Computed values

Compound & System & Theory & Remark & Lowest removal energy found among the sites, with any ligands supplied by the surface [eV] \\
\hline
silicon (110) surface, fully hydrogen-terminated with one H per top Si atom, after adsorbing 1.6 HCl per nm² & removal of one surface atom as SiCl2(g), 1.25 nm² slab cell & r2SCAN+rVV10 & not checked against measurements; a rebuilt layer, which a real surface needn't reach; an upper bound & 1.97 \\